Computed values

VRh2Pt4 [C2/m] by r2SCAN+SOC -> orbital moments (spins along [0.38 0 1], V) 0.012 μB, orbital moments (spins along [0.38 0 1], Rh) 0.007 μB, orbital moments (spins along [1 0 −0.57], V) 0.020 μB, orbital moments (spins along [1 0 −0.57], Rh) 0.005 μB
AlCuLa2S5 [No. 36] by r2SCAN+SOC -> undoped Seebeck coefficient with scattering by density of states (600 K) -664 μV/K
CoIr5Nb2 [No. 38] by r2SCAN+SOC -> orbital moments (spins along c, Co) 0.050 μB, orbital moments (spins along b, Co) 0.040 μB
GaMn2Zn [No. 123] by r2SCAN+SOC -> magnetic anisotropy constant 0.031 MJ/m³, magnetic anisotropy energy 0.0054 meV per magnetic atom
HoO3V [No. 14] by r2SCAN+U (remark: 4f levels left out; 4f moments left out) -> gap slope with pressure -4.9 meV/GPa, calculated gap slope with log volume 1.00 eV, calculated least direct gap slope with log volume 0.76 eV, log moment slope with log volume 0.27, hydrostatic bulk modulus 203 GPa
Zr2Ni2IrPtAl2 [P-4m2] by DFT (r2SCAN) -> field gradient Vzz (Ir) 0.71 ×10²¹ V/m², field gradient's asymmetry (Ir) 0.77
FeGaPSr [No. 129] by r2SCAN+SOC -> orbital moments (spins along [1 −1 0], Fe) 0.058 μB, orbital moments (spins along c, Fe) 0.051 μB
Sc3Zr3FeBi2 [P-62m] by r2SCAN+SOC -> magnetic anisotropy constant 0.16 MJ/m³, magnetic anisotropy energy 0.21 meV per magnetic atom
CaHf4O12Sr3 [No. 6], Hf vacancy defect (Vac_Hf), Wyckoff position 2c at (0.49, 0.25, 0.97) by r2SCAN with HSE06 band edges -> transition level above valence band (+1/0) 1.44 eV, transition level below conduction band (+1/0) 4.46 eV
wurtzite AlSb [P63mc], Mn on Al's site, in the growth that favours it most by r2SCAN+rVV10 with HSE06 band edges (remark: further charges may be stable) -> formation energy with Fermi level at valence band top (charge 0) 1.25 eV, formation energy with Fermi level at valence band top (charge -1) 1.34 eV
CrNaO6Pu [No. 14] by DFT (r2SCAN) -> magnetisation 0.27 T
ZrTiO4 (zirconium titanate) [No. 13], Nb-for-Ti substitution (Nb_Ti), optimal growth conditions for forming the defect by r2SCAN with HSE06 band edges (remark: further charges may be stable) -> formation energy with Fermi level at valence band top (charge +1) -3.37 eV, formation energy with Fermi level at valence band top (charge 0) 0.71 eV
O9YZr4 [No. 1] by DFT (r2SCAN) -> rms displacement along one axis at 298 K (Y) 0.064 Å, rms displacement along one axis at 298 K (Zr) 0.062 Å, rms displacement along one axis at 298 K (O) 0.076 Å
Ir2Mg2Sn [No. 15] by DFT (r2SCAN) -> quadrupole coupling size (Ir) 403 MHz, highest NQR line (Ir) 203 MHz
orthorhombic antiperovskite Ca3OSi [No. 62], Cl-for-O substitution (Cl_O), optimal growth conditions for forming the defect by r2SCAN with HSE06 band edges (remark: further charges may be stable) -> formation energy with Fermi level at valence band top (charge +1) 1.56 eV
Au2PdZn [No. 123] by DFT (r2SCAN) -> field gradient Vzz (Au) -13.6 ×10²¹ V/m², field gradient's asymmetry (Au) 0.53